{"compound": "non-crystalline Al2O3 layer over a non-crystalline InGaZn4O7 underlayer", "system": "O atom (bonded to 1 H at 0.99 Å, 1 Zn at 1.97 Å and 1 In at 2.16 Å; bonded to the added H; 6.3 Å into the amorphous InGaZn4O7 from the interface) at N on O's site with added H (charge +3; spin moment 1 μB; 5.8 Å into the amorphous InGaZn4O7 from the interface) in a stack", "method": "PBEsol ΔSCF on HSE06 geometries", "remark": "atoms' shifts narrowly missed their lab check; one small model of the interface; includes a wider rearrangement of the stack; atoms move off their sites", "initial-state component of the O 1s CLS vs. the same atom in the defect-free cell [eV]": 1.21, "contribution of final-state screening to the oxygen 1s XPS shift compared with the same atom without the defect [eV]": 0.69}
{"compound": "hydroxylated monoclinic ZrO2(-111), with 4.5 bridging OH per nm²", "system": "O atom (in C9H17N2O3Zr; bonded to H and O; accepting an H bond from O, donating an H bond to O) of the adsorbed product of the step O-Zr(C5H5)(NMe2)2* + O3 → O-Zr(C5H5)(NMe2)(NMeCH2-OOOH)* (earlier: ZrCp(NMe2)3 binds at O-H and loses NMe2 as HNMe2), coverage 0.75 per nm²", "method": "r2SCAN ΔSCF on r2SCAN+rVV10 geometries", "remark": "not checked against measurements; the product may have lower forms", "O 1s BE shift due to initial-state effects (reference: O attached to one O in an isolated O3 molecule) [eV]": -1.14}
{"compound": "non-crystalline La2O3 layer over a non-crystalline HfO2 underlayer", "system": "O atom (bonded to 3 La at 2.26 to 2.56 Å; 2.4 Å from the defect's centre; 5.3 Å into the amorphous La2O3 from the interface) at an O vacancy (charge +1; spin moment 1 μB; 3.5 Å into the amorphous La2O3 from the interface) in a stack", "method": "PBEsol ΔSCF on HSE06 geometries", "remark": "atoms' shifts narrowly missed their lab check; one small model of the interface", "oxygen 1s chemical shift excluding final-state screening, referred to the average photoemission line inside the amorphous La2O3 film without the defect [eV]": -0.08, "screening contribution to the O 1s binding-energy shift with respect to the average inside the a-La2O3 without the defect [eV]": -0.19}
{"compound": "clean (001)-oriented monoclinic HfO2 surface", "system": "surface O atom (bonded to Hf, and to O of the adsorbate; 0.1 Å below the adsorbate-free surface's top heavy atom) beside intact adsorbed RuO4, surface coverage 0.95 nm⁻²", "method": "r2SCAN ΔSCF on r2SCAN+rVV10 geometries", "remark": "its lab check passed, but had no case like this; the surface is metastable, as it has a lower form; a bond of the surface opens", "O 1s XPS shift due to initial-state effects, measured from the substrate's own peak [eV]": 1.49}
{"compound": "amorphous SiO2 surface with F at an areal density of 4.1 atoms/nm²", "system": "O atom (bonded to O and Si of the surface) of adsorbed atomic O, surface coverage 0.69 nm⁻²", "method": "r2SCAN ΔSCF on r2SCAN+rVV10 geometries", "remark": "its lab check passed, but had no case like this; one small patch, and a learned potential made the glass; the surface is metastable, as it has a lower form; a bond of the surface opens", "O 1s XPS shift due to initial-state effects, measured from the substrate's own peak [eV]": 1.28}
{"compound": "AlN(0001), with OH on three in four of the top Al atoms and H2O on the rest", "system": "O atom (bonded to Mo; accepting 2 H bonds from O; one of 2 alike) of intact adsorbed MoO2Cl2, coverage 1.00 per nm²", "method": "r2SCAN ΔSCF on r2SCAN+rVV10 geometries", "remark": "not checked against measurements; the slab has an unscreened polarization field; the surface is metastable, as it has a lower form", "O 1s binding-energy shift excluding final-state relaxation, relative to O bound to Mo in gaseous MoO2Cl2 [eV]": -0.72}
{"compound": "amorphous Si2N2O surface with NH2, OH and NH densities of 1.7, 3.4 and 3.4 nm⁻², respectively", "system": "O atom (in HO2; bonded to H and O; accepting an H bond from O, donating an H bond to N) of the adsorbed product of the step NH2* + H2O2 → OOH* + NH3, surface coverage 0.85 nm⁻²", "method": "r2SCAN ΔSCF on r2SCAN+rVV10 geometries", "remark": "not checked against measurements; one small patch, and a learned potential made the glass; the surface is metastable, as it has a lower form; the product may have lower forms", "ΔBE_i(O 1s) vs. gas-phase H2O2, O bonded to H and O [eV]": -0.04}
{"compound": "SiO2/Si0.75Ge0.25(001) strained to Si", "system": "O atom (bonded to 2 Si at 1.63 to 1.66 Å with an angle of 130°; 3.4 Å from the defect's centre; 0.8 Å into the amorphous SiO2 from the interface) at a Si dangling bond (backed by three Si) (charge 0; spin moment 1 μB; 0.8 Å into the Si0.75Ge0.25 from the interface) in a stack", "method": "PBEsol ΔSCF on HSE06 geometries", "remark": "atoms' shifts narrowly missed their lab check; one small model of the interface; the alloy is an ordered stand-in", "oxygen 1s chemical shift excluding final-state screening, referred to the average photoemission line inside the amorphous SiO2 film without the defect [eV]": -0.07, "screening contribution to the O 1s binding-energy shift with respect to the average inside the a-SiO2 without the defect [eV]": -1.07}